DFT results

Formula & System & Functional & Remark & Result \\
\hline
germanium–chlorine bond cleavage in Ge(OH)$_3$-Cl by HF under aqueous conditions & explicit solvation by 3 further H2O, 1 mol dm⁻³ etchant, by an associative mechanism & ωB97M-V/SMD//B3LYP-D4 & this method missed its lab check & ΔG‡(25 °C, largest rise from reactants or any earlier minimum) 32.8 kJ/mol; log10 k (Eyring, per bond, k in s⁻¹, 25 °C, 1 M etchant) 7.0; log_10 of the per-bond second-order Eyring rate constant (M⁻¹ s⁻¹) at 25 °C in the dilute limit 7.0 \\
aqueous oxidation of the Si-B bond of Si(OH)3-BH3⁻ (a cluster model of boron-doped silicon) by H2O2 & 3 extra explicit waters, c(etchant) = 1 mol/L, oxidation in one step & ωB97M-V/C-PCM//B3LYP-D4 & this method missed its lab check; B3LYP-D4 and ωB97M-V disagree, so the saddle may be misplaced; probably too high, as this functional overestimates saddles with a long O-O bond & ΔG‡(25 °C, largest rise from reactants or any earlier minimum) 134.7 kJ/mol; log10 k (Eyring, per bond, k in s⁻¹, 25 °C, 1 M etchant) -10.8 \\